amorphous InGaZnO₄ with a low mass density of 4.75 g cm⁻³, O atom (bonded to 1 In, 2 Ga and 1 Zn; to 1 In, 1 Ga and 1 Zn without the defect; 3.24 Å from the defect) at an O vacancy holding two H (charge 0; as two H on metals; the missing O was bonded to 2 In and 1 Ga; nearest metals Ga at 1.9 Å, In at 2.3 Å, In at 2.3 Å, In at 3.5 Å and Zn at 4.0 Å) | LAK on r2SCAN geometries (remark: such values missed their lab check; a learned potential made the glass) | ¹⁷O QCC (C_Q): -3.47 MHz